First-principles data

Task: estimate the r2SCAN on HSE06 geometries result for Sn_Hf-Cuᵢ in monoclinic hafnia (charge +2, spin 1/2, about C1 symmetry, nucleus: Hf with 7 O at 2.05 to 2.21 Å, 2.96 Å from the atom with the most spin) (remark: hardly checked against measurements for such a metal; the isotropic part lacks core polarization).
Answer: isotropic ¹⁷⁷Hf hyperfine coupling a -4.44 MHz and axial ¹⁷⁷Hf hyperfine coupling b (A∥ = a + 2b) 0.17 MHz